Simulation summary

Formula & Symmetry & Theory & Remark & Energy relative to the composition-weighted average of Ba3CaMg2 and Eu3CaMg2 in their P4/mmm forms [meV/atom] \\
\hline
BaEu5Ca2Mg4 & I4/mmm & DFT (r2SCAN) & doubtful: the cell and its end members may not have kept one structure & 11.40 \\